First-principles data

r2SCAN+rVV10 gives an unsupported (112) nanosheet comprising 8 cationic layers of t-HfO$_2$ (P42/nmc) (indexing cell 3.6 Å × 3.6 Å × 5.2 Å, NH$_3$ uptake of 1 per 36 Å² per side) (remark: not checked against measurements; it may have no barrier to the lower form; sensitive to the arrangement of H; only metastable) an effective co-ordination number of cation layer 7, counting inwards from the face whose vacuum level is higher of 6.1 and an effective co-ordination number of cation layer 8, counting inwards from the face whose vacuum level is higher of 5.7.

r2SCAN ΔSCF on r2SCAN+rVV10 geometries gives a Si atom (in C4H11NSi; bonded to 2 H and N, and to 3 Mo of the surface) of reacted SiH3(NEt2) (split into C4H11NSi (on Mo) and 2 × H (on Mo)) on adsorbate-free Mo (110) facet (coverage = 0.89/nm2) (remark: its lab check passed, but had no case like this; other products may be lower) a Si 2p3/2 BE (vs. E$_F$, one-point calibration to experiment) of 100.09 eV.